Calculations on Al-site Zn (Zn(Al)) in AlMo3 [Pm-3n] with DFT-r2SCAN yield a Bader charge of Zn of -0.28 e, a magnetic moment of Zn of 0 μB, a relaxation volume of -0.9 Å³ and a shortest Zn-Mo distance of 2.76 Å.